Simulation summary

Q: What does r²SCAN on r²SCAN+rVV10 geometries give for the reaction Si-N + H2 → Si-H + H-N of one molecule with one Si-N bond in amorphous phase of Si4O5N2 (at one 1.84 Å bond picked for a low transition state and for a low product, with the attacked Si bonded to 3 O and 1 N, and the leaving N to 3 Si at angles of 110° and 142° to the bond) (remark: the same calculation in r2SCAN+rVV10 missed its lab check on reaction energies; a learned potential made the glass)?
A: The reaction energy relative to the gas-phase molecule and the pristine glass (negative = exothermic) is -1.45 eV.

Task: estimate the r²SCAN+rVV10 on rev-vdW-DF2 geometries result for an ordered monolayer of the sulfonic acid C6H6O3S (R-SO3H → RSO3* + H*, R = phenyl, H* on a surface anion) on uncoated rutile-phase TiO2(110) (remark: not checked against measurements; sensitive to the slab's thickness; a small difference, which magnifies errors).
Answer: energy change per molecule added on taking the packing density from 2.61 to 3.49 per nm² (negative if energy is released) -1.5 eV

Task: estimate the HSE06 on r²SCAN geometries result for an In atom (bonded to 5 O; 3.08 Å from the defect) at an O vacancy holding one H (charge -1; as H on metal; the missing O was bonded to 2 In and 2 Ga; nearest metals Ga at 1.8 Å, In at 2.4 Å, Ga at 2.5 Å, In at 3.1 Å and In at 3.3 Å) in In-Ga-Zn oxide (amorphous, 2:3:1 metal atomic ratio) (remark: such values missed their lab check, which had only other elements; a learned potential made the glass; it may ionize in a larger cell; metals trap two of the electrons, and in HSE06 such forms are almost never as stable as charge +1).
Answer: quadrupole coupling constant C_Q of ¹¹⁵In 344 MHz

Q: What does HISS give for interstitial H in amorphous In-Sn oxide (In:Sn = 9:1) (mean over sites) (remark: a learned potential made the glass; leaves out levels buried in the valence band, so may be too shallow)?
A: The ε_occ(H) − E_CBM, q = -1 is -2.24 eV.